DFT results

* Rh-Pt compound RhPt2, thin film exposing the (001) face, thickness ~12 Å, Ni replacing the outermost Pt atoms: DFT-PBEsol vacuum work function 5.03 eV
* FeCo5Zn2 (space group I4/mmm), (100) surface, 7.9 Å film: DFT-HSE06 vacuum work function 4.62 eV
* Y-Sc-Ag compound YScAg4 (space group P4/mmm), (110)-oriented surface, 10.1 Å slab: vdW-DF3-opt2 vacuum work function 4.03 eV
* Ta3W3Mo (space group R3m), (11-20) surface, 9.0 Å film: DFT-r2SCAN vacuum work function 4.77 eV
* Zr2NbSe6 (space group C2/m), sheet, 1 layer: HSE06+D3(BJ) (remark: doubtful) vacuum work function 5.18 eV
* MgNi2Sb (space group Fm-3m), (110) surface, 8.6 Å film: DFT-HSE06 (remark: doubtful) vacuum work function 4.09 eV
* ordered CoGa0.2Al0.8(110) surface (space group P4/mmm), 8.0 Å slab: DFT-HSE06 vacuum work function 4.71 eV
* Nb-W-Mo compound NbW4Mo (space group Amm2), (010)-oriented surface, 7.9 Å slab: DFT-r2SCAN vacuum work function 4.03 eV
* Y2SiSe (space group R-3m), (11-20) surface, 12.1 Å film: DFT-r2SCAN vacuum work function 3.69 eV
* manganese iron silicide MnFeSi2 (space group P21), (100)-oriented surface, 8.9 Å slab: DFT-HSE06 (remark: doubtful) vacuum work function 4.29 eV
* Sr3Au2In7 (space group C2/m), (100) surface, 10.0 Å film: DFT-r2SCAN vacuum work function 3.43 eV
* MgNbCo2, (110) film, about 11 Å thick, with Ag for the outermost Mg: DFT (LDA) vacuum work function 4.90 eV
* barium magnesium platinum germanide BaMgPtGe2 (space group I-4m2), (100)-oriented surface, 8.8 Å slab: DFT-PBEsol vacuum work function 3.38 eV
* Sr-Ir-In compound SrIr4In6 (space group I-42m), (001)-oriented surface, 10.0 Å slab: DFT-PBEsol vacuum work function 4.22 eV
* titanium niobium molybdenum sulfide TiNbMoS6, two-dimensional crystal: DFT-r2SCAN vacuum work function 6.15 eV
* PuTe2 (space group P4/nmm), (101) surface, 7.8 Å film: DFT (LDA) vacuum work function 5.07 eV
* CaCu2Al (space group R3m), (11-20) surface, 10.4 Å film: DFT-PBEsol vacuum work function 3.86 eV
* hafnium copper silicide HfCu2Si2 (space group I4/mmm), (100)-oriented surface, 7.4 Å slab: r2SCAN+SOC vacuum work function 4.76 eV
* Ag3Br2Cl2(110) surface (space group P-1), 9.2 Å slab: DFT-r2SCAN vacuum work function 6.41 eV
* W-Ag compound W7Ag (space group Cmmm), (100)-oriented surface, 7.9 Å slab: HISS vacuum work function 4.14 eV
* rhenium telluride ReTe2, thin film exposing the (001) face, thickness ~13 Å, S replacing the outermost Te atoms: DFT-HSE06 vacuum work function 5.14 eV
* iron titanium silicide FeTi2Si2 (space group C2/m), (010)-oriented surface, 5.6 Å slab: DFT-r2SCAN vacuum work function 4.36 eV
* MnCo3Al2 (space group P4/mmm), (101) surface, 5.4 Å film: DFT-r2SCAN (remark: doubtful) vacuum work function 4.07 eV
* Sc3CoIn3Ge2 (space group P-62m), (10-10) surface, 18.2 Å film: DFT (LDA) vacuum work function 3.91 eV